DFT results

In in P6$_{3}$/mmc, No. 194, (0001) surface plane, 5.5 Å film | r²SCAN+rVV10 | specific surface energy: 0.5 J/m²; vs experiment: In (I4/mmm): mean surface energy 0.674 J/m² (high temperature, near melting point)
Ti$_{3}$Ni$_{3}$GeSi$_{2}$ in P$\bar{6}$, No. 174 | MACE-MPA-0 (machine-learned potential) | C44: 119.6 GPa | frequency of the highest optical mode at Γ in the computed cell: 379.9 1/cm
Pb$_{3}$Bi$_{2}$Sb$_{4}$Te$_{12}$, two-dimensional structure | r²SCAN | ionization potential: 5.4 eV
CrBO$_{3}$ in R$\bar{3}$c, No. 167 | PBE+U | highest spin magnetic moment among all atomic sites: 3.003 μB
CoPd in P$\bar{6}$m2, No. 187, (11$\bar{2}$0) surface plane, 4.0 Å film | MACE-MPA-0 (machine-learned potential) | specific surface energy: 1.7 J/m²
Fe$_{3}$NiB$_{2}$ in Fmm2, No. 42 | MACE-MPA-0 (machine-learned potential) | atomic volume: 9 Å^3/atom
RuFe$_{2}$Ni$_{3}$ in P4/mmm, No. 123 | GGA-PBE | net magnetic moment μ: 1.2 μB per atom
ordered Ge$_{0.25}$Si$_{1.75}$C in P3m1, No. 156 | r²SCAN+rVV10 | density of states within about 0.4 eV of the Fermi energy: 0.177 states/eV per atom